Computed values

HISS gives interstitial H in amorphous In-Al-Zn oxide (In:Al:Zn = 3:1:2) (mean over samples) (remark: a learned potential made the glass; the activation energy is too high, to judge by measurements on In-Ga-Zn oxides) an activation energy for long-range migration out of the deepest trap site, charge +1 of 1.44 eV.

DD-PBE0 predicts that interstitial H in amorphous In-Sn-Zn oxide (In:Sn:Zn = 1:1:1) (150-atom sample no. 4) (remark: a learned potential made the glass; the activation energy is too high, to judge by measurements on In-Ga-Zn oxides) has an activation energy for long-range migration out of the deepest trap site, charge +1 of 1.29 eV.